Simulation summary

Crystal	Space group	Case	Method	Remark	Surface energy per unit area [J/m^2]
Ca2Lu3GaSi2O12	I41/acd	(110) surface	r2SCAN	-	1.7
La2MnTaO6 (10-1)	#14	-	r2SCAN	-	0.8
Zn14AuInS16 (312)	#121	-	r2SCAN	may be polar	0.7
LaNi2P2 (101)	#139	no spin	r2SCAN	-	1.1
Ir2TeS3	Pnma	(301) surface	r2SCAN+rVV10	-	0.9
AcNiC2 (111)	#38	no spin	PBEsol	-	1.1
Ta4PdPb	P4/nmm	(001) surface	r2SCAN+rVV10	-	0.4
K3AuO2 (001)	#72	-	r2SCAN	-	0.4
Ta2Nb3Re5	P4/mmm	(215) surface	r2SCAN	-	3.5
Th3Tl5 (112)	#63	-	r2SCAN+rVV10	-	1.2
Ca2MgSeS2	P3m1	(01-11) surface	r2SCAN	-	0.7
Cd4TeS3 (11-20)	#160	-	r2SCAN+rVV10	-	0.4
Cs2TaNbN4 (112)	#82	-	r2SCAN	may be polar	1.4
NaGdAu14Se16	C2/m	(001) surface	r2SCAN+rVV10	-	0.3
Ga3AlTe4 (11-20)	#156	-	r2SCAN+rVV10	-	0.7
TbCu2Si2 (103)	#139	-	r2SCAN	-	1.4
Ti8SnO (331)	#20	-	PBEsol	-	1.9
NiB (010)	#63	no spin	RPBE	-	1.6
double perovskite Ba2InSbO6 (100)	-	-	r2SCAN	-	1.2
Ni(NO3)2 (1-10)	#2	-	r2SCAN+U+rVV10	-	0.3
Ca3Dy2O6 (10-1)	#12	-	r2SCAN	-	0.8
BaLaAlHfO6 (311)	#216	-	r2SCAN	-	1.4
Tl3SbS3	R3m	(12-32) surface	r2SCAN+rVV10	-	0.3
MnCoSi2 (100)	#4	-	r2SCAN	-	2.0